formula  functional  energy from the start [eV]
Si: silicon with 1 Sb added and 3 Si removed, in charge state +1, structure 72db54  Ours   (PBEsol)  -0.65